Simulation summary

Task: estimate the rev-vdW-DF2 result for the decomposition of CH₃NCH* to CH₃N* + CH* on Si-terminated CoSi₂(111) with an overlayer of 13.5 Si atoms nm⁻² (cell cross-section 1.12 nm^2) (remark: this method missed its lab check on clean surfaces' barriers; the surface itself rearranges).
Answer: activation energy from the adsorbed reactant 1.22 eV, reverse barrier height, E_b,rev, from products at infinite separation on the surface 2.02 eV and transition-state destabilization relative to the clean surface, both energies referenced to the gas (positive = less stable) -0.31 eV

Task: estimate the RPBE//rev-vdW-DF2 result for bond cleavage in MoO(NH₃)Cl* yielding MoO(NH₂)Cl* and H* on the Mo/N-terminated (001) facet of β-phase Mo₂N.
Answer: activation energy from the adsorbed reactant 1.37 eV

Task: estimate the rev-vdW-DF2 result for the bond scission of adsorbed SiFN(CH₃)₂ that gives N(CH₃)₂* and SiF* on Si-terminated WSi₂(112) with the tetragonal crystal structure (remark: this method missed its lab check; the surface itself rearranges).
Answer: activation energy from the adsorbed reactant 0.11 eV

Task: estimate the RPBE//rev-vdW-DF2 result for CH₃C* → CH₃* + C* on Hf/N-terminated HfN(100) (remark: the program warned about an electronic state).
Answer: activation energy from the adsorbed reactant 1.40 eV